Within MACE-MPA-0 (machine-learned potential), Li on the Al site (8-fold site) in Pd5Al3 (Pbam) (1 in 12) is found to have a substitution energy of 0.89 eV.
Ba substituting for Cs in Cs2CaCd2Te4 (P-1) (1 in 8) was studied in MACE-MPA-0 (machine-learned potential), where its substitution energy equals -0.52 eV.
Within vdW-DF-C09, Mo substituting for Mg in post-perovskite MgGeO3 (Cmcm) (1 in 6) (remark: doubtful: it includes the strain energy of another functional's geometry) is found to have a substitution energy of 6.00 eV.
Os on the Ru site in EuRu2P2 (I4/mmm) (1 in 10) was studied in hybrid DFT (HSE06) (remark: doubtful: it includes the strain energy of another functional's geometry), where its substitution energy equals 0.79 eV.
Within PET-OMat-S (machine-learned potential), Ag on the Au site in fluorite-type purple plague (1 in 8) is found to have a substitution energy of 1.27 eV.
Within r²SCAN+SOC, Hg substituting for Au in La3Au3Sb4 (I-43d) (1 in 12) (remark: doubtful: it includes the strain energy of another functional's geometry) is found to have a substitution energy of 1.17 eV.
Bi on the Te site in InGa3TeSe3 (P3m1) (1 in 4) was studied in DFT-LDA (remark: doubtful: it includes the strain energy of another functional's geometry), where its substitution energy equals 1.29 eV.
Within BEEF-vdW, Si on the O site in rocksalt barium oxide (1 in 27) (remark: doubtful: it includes the strain energy of another functional's geometry) is found to have a substitution energy of 8.20 eV.